Computed values

Q: What does HSE06 ΔSCF on r2SCAN geometries give for P on C's site next to vanadium (V, which isn't a vacancy) on Si's site in 4H-SiC (P63mc) (4H polytype, charge +2, on the C site with 4 Si at 1.89 Å and the Si site with 4 C at 1.88 to 1.89 Å, atom: V with 4 C at 1.90 to 2.31 Å, 1 P at 2.34 Å and 3 Si at 2.62 to 2.63 Å, part of the defect) (remark: such values missed their lab check, which had only other elements)?
A: The V 2p core-level binding-energy shift relative to vanadium (V) on the Si site at charge +1 is 0.10 eV.